According to r2SCAN+rVV10, a C atom (bonded to 3 H and C; 0.9 Å above the adsorbate-free surface's top heavy atom) of intact adsorbed Si(OEt)4 on clean amorphous InGaZnO4 (coverage = 0.86/nm2) (remark: one small patch, and a learned potential made the glass; at best metastable, as a reacted form is lower) has a shortest bond length C-H of 1.09 Å, a longest bond length C-H of 1.10 Å and a bond length C-C of 1.51 Å.